DFT results

Calculations on the reaction [C5H7O2]* + Hf(MeCp)2Me2 → Me* + [C5H7O2]Hf(MeCp)2Me* (Hf(MeCp)2Me2 = dimethylbis(methylcyclopentadienyl)hafnium) at a full inhibitor layer of acetylacetone (enol) (bound by Hacac → C5H7O2* + ½ H2; 2.7 per nm²) on bare (110) face of tungsten (1.48 nm² supercell) with r²SCAN+rVV10 (remark: an unconfirmed saddle) yield a Bader atomic charge of the W atom taking part in the reaction, at the transition state of 0.17 e, a Bader atomic charge of the O atom taking part in the reaction, at the transition state of -1.25 e, a Bader atomic charge of the Hf atom taking part in the reaction, at the transition state of 2.20 e and a Bader atomic charge of the C atom taking part in the reaction, at the transition state of -0.49 e.